## ZnZrNi$_{2}$ in P4/mmm
LDA results
heat of formation: -0.33 eV atom⁻¹

## Sn$_{3}$SiGe$_{4}$ in Cm, +3% uniaxial strain along [001]
r2SCAN results
unit-cell parameter a: 14.07 Å
b: 4.184 Å
c lattice constant: 7.567 Å
crystallographic density D$_{x}$: 5.104 g/cm³
⟨d$_{NN}$⟩: 2.546 Å
minimum first-shell distance around Ge: 2.474 Å

## VHf$_{2}$S$_{2}$Se$_{4}$ in C2
rVV10 results
remark: without LO-TO splitting
top zone-centre optical mode: 308 1/cm

## SiGe in P3m1
r2SCAN results
calculated band gap: 0.69 eV
measured: Si0.5Ge0.5 (alloy, amorphous): optical gap 1.43 eV (film, hydrogenated a-Si,Ge:H, about 50 at.% Ge, magnetron sputtered, Tauc plot)

## LaPtPdIn in R3m
PBEsol results
heat of formation: -0.82 eV atom⁻¹

## Ru$_{2}$Al$_{2}$Ge in P$\bar{3}$m1
r2SCAN results
crystallographic density D$_{x}$: 7.091 g/cm³
⟨d$_{NN}$⟩: 2.506 Å
unit-cell parameter a: 4.167 Å
c lattice constant: 5.119 Å
Ru-site bond length averaged over the 11 nearest neighbours: 2.645 Å

## CoNi3S4 in P-43m
optB88-vdW results
magnetic moment: 0.18 μB/atom

## Ti2CoGe in F-43m
SevenNet-0 (machine-learned potential) results
lowest optical-branch frequency at the BZ center (negative for an imaginary mode): 17.31 1/cm

## Ni$_{2}$CuAl in I$\bar{4}$m2
r²SCAN+rVV10 results
mean atomic volume: 11.2 Å³/atom

## RuRhZnSn in F$\bar{4}$3m
r2SCAN results
DOS within ~0.2 eV of E$_{F}$: 0.285 states/eV per atom
average electron speed at the Fermi level: 7.939 10⁵ m/s

## CsKAgAs in Ama2
r²SCAN+SOC results
mixing energy relative to Cs$_{2}$AgAs and K$_{2}$AgAs in the Cmcm structure: 25.63 meV atom⁻¹

## TaNbW2C3 in R3m
r²SCAN+SOC results
mean atomic volume: 11.8 Å³/atom